Computed values

orthorhombic perovskite sodium iron trifluoride / r2SCAN+U / compression modulus: 71 GPa